AuLaSrGe (space group F-43m, #216); HSE06; density of states N(E) averaged over approximately E_F ± 0.2 eV: 0.115 states/eV per atom
K6O2Se (space group P-31m), (11-20) surface, 3.4 Å film; r2SCAN+D3(BJ)-ATM; electron affinity χ: 1.21 eV
SnCeS4 (space group P4/mmm, #123); r2SCAN; ρ: 4.663 g/cc; avg. NN distance r_NN: 2.813 angstrom; mean Ce–neighbor distance (8 nearest neighbors): 2.829 angstrom; mean Sn–neighbor distance (8 nearest neighbors): 2.810 angstrom
Bi2AuZr6 (space group P31m, #157), Hf_Zr center (11-fold site), sublattice concentration 1/18; AM05 (remark: doubtful: it includes the strain energy of another functional's geometry); ΔE_sub: 0.38 eV
In4Pd3Ir (space group P4/mmm, #123), neutral V_In center (next to 6 In and 8 Pd), periodic cell with 32 atoms; r2SCAN+SOC; density of states N(E) averaged over approximately E_F ± 0.4 eV: 0.351 states/eV per atom
AlGaNa2O4 (space group I-4, #82); r2SCAN; mean atomic volume: 12.5 Å3/atom
SrBa3 (space group P-6m2, #187); LDA (VWN); density of states N(E) averaged over approximately E_F ± 0.2 eV: 1.607 states/eV per atom; average electron speed at the Fermi level: 1.794 10⁵ m/s
UAl3 (space group Pm-3m), (111) surface, 9.7 Å film; PBEsol (remark: not the ground state; doubtful); density of states N(E) averaged over approximately E_F ± 0.2 eV: 1.966 states/eV per atom; DOS spin polarization near E_F: 12.14 %; largest atomic spin magnetic moment: 2.166 μ_B